First-principles data

acetic acid adsorbed on fluorinated wurtzite ZnO(0001), with 5.6 bridging F per nm², coverage 0.92 per nm², reacted: split into C2H3O2 (on Zn) and H (on F), 1 O-H bond opened by rev-vdW-DF2//r²SCAN+rVV10 (remark: not checked against measurements; the slab has an unscreened polarization field; other products may be lower) -> reactive adsorption energy from the gas (negative if exothermic) -1.60 eV
W(110) with no preadsorbed species, band of the Si-C stretch of CH3 bonded to Si (one mode per cell) at the reacting site after the step SiMe3(NMe2) → SiMe3* + NMe2*, in-plane cell area of 1.1 nm² by r²SCAN+rVV10 (remark: not checked against measurements; the product may have lower forms) -> integrated IR absorption intensity per cell, polarised along the surface normal 1.6 km/mol
atomic Cl adsorbed on Si-terminated IrSi(011) (axes b < a < c) precovered with 2.5 CH2CHCH2 per nm², 1.57 nm² cell by RPBE//rev-vdW-DF2 (remark: the same calculation in rev-vdW-DF2 missed its lab check on clean surfaces) -> ΔE_ads (negative for stable adsorption) -2.93 eV, coverage-induced change in adsorption energy from the clean surface (positive if weaker) 0.37 eV
amorphous GaZnO_x (Ga/Zn = 2/1), Ga atom (bonded to 5 O; to 4 O without the defect; 3.62 Å from the defect) at an O vacancy (charge +2; the missing O was bonded to 2 Ga and 1 Zn; nearest metals Ga at 1.9 Å, Ga at 2.0 Å, Zn at 2.0 Å, Zn at 3.2 Å and Ga at 3.3 Å) by LAK on r²SCAN geometries (remark: such values missed their lab check; a learned potential made the glass; includes a lasting rearrangement of the glass) -> ⁷¹Ga quadrupole coupling C_Q (eQV_zz/h) 12.8 MHz